Formula	Symmetry	Method	Result
Ag6RbCsTe3S	Cm	HSE06 hybrid DFT	mean distance from Te to its 3 nearest neighbours 2.663 Å; mean distance from S to its 3 nearest neighbours 2.413 Å
Hf2TeSe7	Pm	r2SCAN meta-GGA	mean distance from Te to its 3 nearest neighbours 2.860 Å; mean distance from Se to its 3 nearest neighbours 2.686 Å